First-principles data

PtNi6 (C2/m) (no spin) was studied in r2SCAN (remark: doubtful), where its density of states within about 0.4 eV of the Fermi level equals 1.872 states/eV per atom.
Within PBE, Cu2MnSnSe4 (Amm2) is found to have a density of states within about 0.4 eV of the Fermi level of 0.319 states/eV per atom, a spin polarisation near the Fermi level of 27.37 %, a largest spin moment on one atom of 4.077 μB and an energy relative to the I-42m order of 25.21 meV/atom.